Ta(110) (clean surface), ordered monolayer of the carboxylic acid C3H6O2 (R-COOH → RCOO* + ½ H2, R = ethyl), molecular coverage 3.72 nm⁻², 2 per periodic cell by BEEF-vdW on rev-vdW-DF2 geometries (remark: this kind of calculation missed its lab check; such changes were mostly too negative; a carboxylate has bent over, and binds through its carbon too) -> WF shift vs. uncoated substrate -1.27 eV
bare Al(111), ordered monolayer of the thiol C6HF5S (R-SH → RS* + ½ H2, R = pentafluorophenyl), 2.9 molecules per nm², 1 per cell by optB88-vdW on rev-vdW-DF2 geometries (remark: this kind of calculation missed its lab check; such changes were mostly too negative; noisy by about 0.05 eV; a thicker slab binds a little more weakly) -> WF shift vs. uncoated substrate 0.70 eV
pristine (110) face of RuAl, ordered monolayer of the amine C12H27N (R-NH2 → RNH2*, R = dodecyl), molecular coverage 3.19 nm⁻², 2 per periodic cell by optB88-vdW on rev-vdW-DF2 geometries (remark: this kind of calculation missed its lab check; r2SCAN+rVV10's magnetism here may be an artefact; such changes were mostly too negative; noisy by about 0.05 eV) -> WF shift vs. uncoated substrate -2.31 eV
bare Ag(111), ordered monolayer of the alkyne C10H18 (R-C≡CH → RCC* + ½ H2, R = octyl), 3.97 molecules per nm², 2 per cell by optB88-vdW on rev-vdW-DF2 geometries (remark: this kind of calculation missed its lab check; such changes were mostly too negative; noisy by about 0.05 eV) -> WF shift vs. uncoated substrate -1.35 eV
pristine (110) surface of rutile TiO₂, ordered monolayer of the thiol C11H24S (R-SH → RS* + H*, R = undecyl, H* on a surface anion), molecular coverage 5.23 nm⁻², 2 per periodic cell by optB88-vdW on rev-vdW-DF2 geometries (remark: this kind of calculation missed its lab check; sensitive to the slab's thickness; such changes were mostly too negative; not every molecule is bonded to the surface; protons moved, so the layer isn't quite the equation's product) -> work function shift relative to the uncoated surface, from the vacuum potential step in the absence of band bending -0.98 eV
bare (1̄11)-oriented monoclinic ZrO₂ surface, ordered monolayer of the thiol C11H25NS (R-SH → RS* + H*, R = 11-aminoundecyl, H* on a surface anion), molecular coverage 4.51 nm⁻², 2 per periodic cell by rev-vdW-DF2 (remark: this kind of calculation missed its lab check; such changes were mostly too negative; protons moved, so the layer isn't quite the equation's product) -> work function shift relative to the uncoated surface, from the vacuum potential step in the absence of band bending -0.31 eV
Ni(111) (clean surface), ordered monolayer of the phosphonic acid C10H6F17O3P (R-PO(OH)2 → RPO3H* + ½ H2, R = 1H,1H,2H,2H-perfluorodecyl), molecular coverage 3.21 nm⁻², 1 per periodic cell by BEEF-vdW on rev-vdW-DF2 geometries (remark: this kind of calculation missed its lab check; such changes were mostly too negative) -> WF shift vs. uncoated substrate 0.37 eV
bare Pt(111), ordered monolayer of the phosphonic acid C11H25O3P (R-PO(OH)2 → RPO3H* + ½ H2, R = undecyl), 5 molecules per nm², 1 per cell by BEEF-vdW on rev-vdW-DF2 geometries (remark: this kind of calculation missed its lab check; such changes were mostly too negative; includes a rearrangement of the surface) -> WF shift vs. uncoated substrate -2.07 eV
bare (001)-oriented monoclinic HfO₂ surface, ordered monolayer of the carboxylic acid C12H22O2 (R-COOH → RCOO* + H*, R = undec-10-enyl, H* on a surface anion), molecular coverage 2.53 nm⁻², 2 per periodic cell by BEEF-vdW on rev-vdW-DF2 geometries (remark: this kind of calculation missed its lab check; such changes were mostly too negative; the surface may rebuild to a lower form; includes a rearrangement of the surface) -> work function shift relative to the uncoated surface, from the vacuum potential step in the absence of band bending -1.41 eV
pristine (111) face of Cu₂O, ordered monolayer of the carboxylic acid C12H25NO2 (R-COOH → RCOO* + H*, R = 11-aminoundecyl, H* on a surface anion), molecular coverage 4.84 nm⁻², 3 per periodic cell by r2SCAN+rVV10 on rev-vdW-DF2 geometries (remark: this kind of calculation missed its lab check; such changes were mostly too negative; a non-stoichiometric surface may be more stable; not every molecule is bonded to the surface; protons moved, so the layer isn't quite the equation's product; includes a rearrangement of the surface) -> work function shift relative to the uncoated surface, from the vacuum potential step in the absence of band bending -2.43 eV
pristine (101̄0) face of GaN, ordered monolayer of the carboxylic acid C9H18O2 (R-COOH → RCOO* + H*, R = octyl, H* on a surface anion), molecular coverage 3.04 nm⁻², 1 per periodic cell by BEEF-vdW on rev-vdW-DF2 geometries (remark: this kind of calculation missed its lab check; such changes were mostly too negative) -> work function shift relative to the uncoated surface, from the vacuum potential step in the absence of band bending -1.17 eV
bare β-Ga2O3(010), ordered monolayer of the alcohol C8H18O (R-OH → RO* + H*, R = octyl, H* on a surface anion), 2.91 molecules per nm², 2 per cell by rev-vdW-DF2 (remark: this kind of calculation missed its lab check; such changes were mostly too negative; includes a rearrangement of the surface) -> work function shift relative to the uncoated surface, from the vacuum potential step in the absence of band bending -0.09 eV
bare (0001)-oriented α-Al₂O₃ substrate, ordered monolayer of the carboxylic acid C7HF5O2 (R-COOH → RCOO* + H*, R = pentafluorophenyl, H* on a surface anion), molecular coverage 2.04 nm⁻², 2 per periodic cell by BEEF-vdW on rev-vdW-DF2 geometries (remark: this kind of calculation missed its lab check; such changes were mostly too negative; a surface atom has sunk, which raises the work function, and another form may be as low) -> work function shift relative to the uncoated surface, from the vacuum potential step in the absence of band bending 0.24 eV
bare RuO2(110), ordered monolayer of the sulfonic acid C6H6O3S (R-SO3H → RSO3* + H*, R = phenyl, H* on a surface anion), 3.4 molecules per nm², 2 per cell by rev-vdW-DF2 (remark: this kind of calculation missed its lab check; r2SCAN+rVV10's magnetism here may be an artefact; such changes were mostly too negative; without spin, though the layer may be magnetic) -> WF shift vs. uncoated substrate -0.87 eV
pristine (101̄0) face of AlN, ordered monolayer of the amine C18H39N (R-NH2 → RNH2*, R = octadecyl), molecular coverage 3.24 nm⁻², 1 per periodic cell by BEEF-vdW on rev-vdW-DF2 geometries (remark: this kind of calculation missed its lab check; such changes were mostly too negative; protons moved, so the layer isn't quite the equation's product) -> work function shift relative to the uncoated surface, from the vacuum potential step in the absence of band bending -0.28 eV
bare hex-La₂O₃(0001), ordered monolayer of the alcohol C10H5F17O (R-OH → RO* + H*, R = 1H,1H,2H,2H-perfluorodecyl, H* on a surface anion), molecular coverage 2.99 nm⁻², 2 per periodic cell by BEEF-vdW on rev-vdW-DF2 geometries (remark: this kind of calculation missed its lab check; such changes were mostly too negative; includes a rearrangement of the surface) -> work function shift relative to the uncoated surface, from the vacuum potential step in the absence of band bending -0.38 eV
bare Ir(111), ordered monolayer of the carboxylic acid C12H24O3 (R-COOH → RCOO* + ½ H2, R = 11-hydroxyundecyl), 4.49 molecules per nm², 2 per cell by BEEF-vdW on rev-vdW-DF2 geometries (remark: this kind of calculation missed its lab check; such changes were mostly too negative) -> WF shift vs. uncoated substrate -2.14 eV
Au(111) (clean surface), ordered monolayer of the carboxylic acid C12H24O2 (R-COOH → RCOO* + ½ H2, R = undecyl), molecular coverage 5.49 nm⁻², 2 per periodic cell by optB88-vdW on rev-vdW-DF2 geometries (remark: this kind of calculation missed its lab check; such changes were mostly too negative; noisy by about 0.05 eV; without the herringbone reconstruction) -> WF shift vs. uncoated substrate -0.88 eV
Rh(111) (clean surface), ordered monolayer of the phosphonic acid C12H11O3P (R-PO(OH)2 → RPO3H* + ½ H2, R = biphenyl-4-yl), molecular coverage 4.02 nm⁻², 2 per periodic cell by r2SCAN+rVV10 on rev-vdW-DF2 geometries (remark: this kind of calculation missed its lab check; such changes were mostly too negative) -> WF shift vs. uncoated substrate -1.63 eV
bare tetragonal SrTiO3(001), SrO-ended, ordered monolayer of the carboxylic acid C11H5F17O2 (R-COOH → RCOO* + H*, R = 1H,1H,2H,2H-perfluorodecyl, H* on a surface anion), molecular coverage 2.2 nm⁻², 2 per periodic cell by rev-vdW-DF2 (remark: this kind of calculation missed its lab check; such changes were mostly too negative) -> work function shift relative to the uncoated surface, from the vacuum potential step in the absence of band bending 1.60 eV
Co(0001) (clean surface), ordered monolayer of the amine C10H6F17N (R-NH2 → RNH2*, R = 1H,1H,2H,2H-perfluorodecyl), molecular coverage 3.17 nm⁻², 1 per periodic cell by BEEF-vdW on rev-vdW-DF2 geometries (remark: this kind of calculation missed its lab check; such changes were mostly too negative) -> WF shift vs. uncoated substrate -1.23 eV